Bi11SnF36 (space group C2), (10-1) surface; DFT (r2SCAN) (remark: perhaps lowered by a distortion); surface energy σ 0.6 J/m2
Fe₂Co (space group I4/mmm), (001) slab; DFT (r2SCAN); surface energy σ 2.9 J/m2
Ti₄Ta₂Nb₅ (space group P-1), (010) slab; DFT (r2SCAN); surface energy σ 2.2 J/m2
CuIr₂O₆ (space group P321), (20-21) slab; DFT (r2SCAN); surface energy σ 1.5 J/m2
Cu6Al5 (space group Cmmm), (132) surface; DFT (r2SCAN); surface energy σ 1.0 J/m2
Y₂Ge₂O₇ (space group P2₁/m), (12-1) slab; r2SCAN+rVV10; surface energy σ 1.2 J/m2
Nb6Si5 (space group Ibam), (141) surface; DFT (r2SCAN); surface energy σ 2.2 J/m2
Zr₆N (space group P-31m), (21-31) slab; DFT (r2SCAN); surface energy σ 1.9 J/m2